Simulation summary

crystal; space group; functional; result; measured
Tl2InVF6; P-1; r²SCAN+U; net magnetic moment 0.20 μB per atom; -
Pb6S5; C2/m; HSE06; computed band gap 0.00 eV; -
monoclinic Np2Cs2O7; C2/m; r2SCAN; "nearest neighbours (Np–O) 1.83 Å; nearest neighbours (Cs–O) 2.94 Å"; -
orthorhombic V2O5; Cmcm; r²SCAN+rVV10; formation energy -2.45 eV per atom; V2O5 (orthorhombic, Pmmn): formation enthalpy -1551 kJ/mol (298 K)